First-principles data

calcium scandium selenide (CaScSe2) in No. 166 by PET-MAD-S 1.6 (machine-learned potential) → bulk modulus 67 GPa